compound & symmetry & system & method & separation of the neighboring aluminum atoms pulled apart most under tensile loading to 27.5% strain [angstrom] & separation of the neighboring aluminum atoms pulled apart most under tensile loading to 30% strain [angstrom] & separation of the neighboring aluminum atoms pulled apart most under tensile loading to 32.5% strain [angstrom] & separation of the neighboring aluminum atoms pulled apart most under tensile loading to 35% strain [angstrom] \\
\hline
scandium trialuminide (Al3Sc) & No. 221 & L1₂ structure, superimposed hydrostatic pressure of 8 GPa, [111] tension, other stresses relaxed, stress and strain relative to the pressurized cell & r2SCAN & 3.337 & 3.388 & 3.438 & 3.489 \\